Q: What does LDA give for AgLi (space group P4/mmm, #123)?
A: The N(E) within ~0.2 eV of E_F is 0.300 states/eV per atom, the ⟨v_F⟩ is 9.278 10⁵ m/s, the shear modulus (VRH average) is 14.19 GPa, the Hill-averaged Young's modulus is 39.41 GPa, the c11 is 59.90 GPa and the c12 is 58.14 GPa.

Q: What does PBE give for AuSn2Zn2 (space group Ccc2, #37) (+1.5% axial strain along [010] at fixed cross-section)?
A: The N(E) within ~0.2 eV of E_F is 0.397 states/eV per atom and the σ (uniaxial, tension positive) is 1.160 GPa.

Task: estimate the SCAN result for CSZr2 MAX phase (pressure: 5 GPa).
Answer: N(E) within ~0.2 eV of E_F 0.188 states/eV per atom

Q: What does PBEsol give for Ti3IrSi4 (space group Pm) (-0.8% biaxial strain in the (001) plane)?
A: The N(E) within ~0.2 eV of E_F is 0.570 states/eV per atom, the total energy per atom referenced to zero strain is 1.506 meV/atom and the mean in-plane stress (negative in compression) is -1.986 GPa.

Q: What does PBEsol give for GePt2Si (space group Pmc21, #26) (-1.2% axial strain in the [001] direction)?
A: The N(E) within ~0.2 eV of E_F is 0.239 states/eV per atom, the total energy per atom referenced to zero strain is 1.364 meV/atom and the σ (uniaxial, tension positive) is -2.128 GPa.

Task: estimate the LDA result for MoSe2TaTe2 (space group P3m1, #156).
Answer: N(E) within ~0.2 eV of E_F 0.523 states/eV per atom

Task: estimate the PBE+D3(BJ) result for Pd3Se5Te (space group P3m1, #156).
Answer: N(E) within ~0.2 eV of E_F 0.433 states/eV per atom

Q: What does LAK give for Ni2OSe (space group P4/mmm, #123)?
A: The N(E) within ~0.2 eV of E_F is 0.237 states/eV per atom, the ⟨v_F⟩ is 5.292 10⁵ m/s, the spin polarization around the Fermi energy is -40.63 % and the largest local magnetic moment (spin contribution) is 1.594 Bohr magnetons.

Q: What does LDA give for CMoNNb (space group P3m1, #156) (+0.5% axial strain in the [0001] direction)?
A: The N(E) within ~0.2 eV of E_F is 0.382 states/eV per atom and the ⟨v_F⟩ is 3.255 10⁵ m/s.

Q: What does WC give for SbSi (space group Fm-3m, #225)?
A: The N(E) within ~0.2 eV of E_F is 0.426 states/eV per atom and the ⟨v_F⟩ is 14.25 10⁵ m/s.

Task: estimate the r2SCAN result for BLaPd3 (space group Pm-3m, #221) (pressure: 4 GPa).
Answer: N(E) within ~0.2 eV of E_F 0.814 states/eV per atom

Task: estimate the PBE result for GeIr2Ni2Si (space group P3m1, #156).
Answer: N(E) within ~0.2 eV of E_F 0.593 states/eV per atom

Task: estimate the optB88-vdW result for MoNbSe2Te2 (space group P3m1, #156).
Answer: N(E) within ~0.2 eV of E_F 0.557 states/eV per atom

Task: estimate the r2SCAN result for BaNb2O6Sr (space group P4/mmm, #123).
Answer: N(E) within ~0.2 eV of E_F 0.241 states/eV per atom

Task: estimate the vdW-DF-C09 result for tetragonal NbRu (pressure: 5 GPa) (remark: doubtful: the average over energy may be far from the value at the Fermi level itself, and can even change the other way).
Answer: N(E) within ~0.2 eV of E_F 1.141 states/eV per atom

Task: estimate the PBE result for NbP2Ta (space group P-6m2, #187) (-1% axial strain in the [1-100] direction).
Answer: N(E) within ~0.2 eV of E_F 0.171 states/eV per atom, ⟨v_F⟩ 3.650 10⁵ m/s, total energy per atom referenced to zero strain 1.069 meV/atom and σ (uniaxial, tension positive) -2.154 GPa

Task: estimate the rev-vdW-DF2 result for rock-salt SbY.
Answer: N(E) within ~0.2 eV of E_F 0.142 states/eV per atom, shear modulus (VRH average) 38.41 GPa, Hill-averaged Young's modulus 95.73 GPa, c11 155.3 GPa, c12 16.59 GPa and c44 25.30 GPa

Q: What does AM05 give for C4NbTi3 (space group Pmmm, #47) ((001) biaxial strain, ε = -1.2%) (remark: doubtful: the k-mesh, or the interpolation on it, may be too coarse)?
A: The N(E) within ~0.2 eV of E_F is 0.241 states/eV per atom.

Q: What does LDA give for Se (space group Pm-3m, #221)?
A: The N(E) within ~0.2 eV of E_F is 0.489 states/eV per atom and the energy relative to the P3121 phase is 67.11 meV/atom.

Task: estimate the PBE result for MoNbO6Sr2 (space group P4/mmm, #123) (using the Sr2MoVO6 cell parameters).
Answer: N(E) within ~0.2 eV of E_F 0.206 states/eV per atom

Task: estimate the r2SCAN result for NW (space group P63mc, #186) ((0001) biaxial strain, ε = +3%).
Answer: N(E) within ~0.2 eV of E_F 0.732 states/eV per atom, ⟨v_F⟩ 3.610 10⁵ m/s, total energy per atom referenced to zero strain 27.57 meV/atom and mean in-plane stress (negative in compression) 11.77 GPa

Q: What does PBE give for LaPd2Si2 (space group I4/mmm, #139) (using the LaMn2Si2 cell parameters)?
A: The N(E) within ~0.2 eV of E_F is 0.711 states/eV per atom, the directionally averaged bare plasma frequency is 4.677 eV, the ħω_p,ab is 3.999 eV, the bare c-axis plasma frequency ω_p,c is 5.801 eV, the direction-averaged ρλ is 11.40 10⁻¹⁶ Ω m² and the basal-plane resistivity scaling figure of merit (ρ_0λ) is 12.62 10⁻¹⁶ Ω m².

Q: What does rev-vdW-DF2 give for GeMnO2 (space group P4mm, #99)?
A: The N(E) within ~0.2 eV of E_F is 0.315 states/eV per atom, the ⟨v_F⟩ is 3.594 10⁵ m/s, the spin polarization around the Fermi energy is 2.92 % and the largest local magnetic moment (spin contribution) is 3.455 Bohr magnetons.

Q: What does PBEsol give for C3Si2Ta (space group I-4m2, #119)?
A: The N(E) within ~0.2 eV of E_F is 0.354 states/eV per atom.